First-principles data

Crystal & Case & Theory & Remark & (+2/+1) charge transition level above the VBM of amorphous Si$_3$N$_4$ [eV] & (+1/0) charge transition level above the VBM of amorphous Si$_3$N$_4$ [eV] & (0/-1) charge transition level above the VBM of amorphous Si$_3$N$_4$ [eV] \\
\hline
an O vacancy near the interface of SiO2 on Si3N4 & 2.7 Å into the amorphous SiO2 from interface 1, at a site bonded to 2 Si & r2SCAN meta-GGA & one site in one model; the same calculation in HSE06 missed its lab check & 0.10 & 0.42 & 2.98 \\